{"compound": "trigonal SiC (silicon carbide)", "space_group": "P3m1", "system": "under biaxial strain of +3% in the (11-20) plane, other dimensions fixed", "method": "DFT-r2SCAN", "lowest optical phonon at the zone centre (negative if imaginary) [cm⁻¹]": 167.9}
{"compound": "Zr3PtS4Se2Te2", "space_group": "P1", "method": "BEEF-vdW", "hole mass (harmonic mean over directions) [m_e]": 0.533}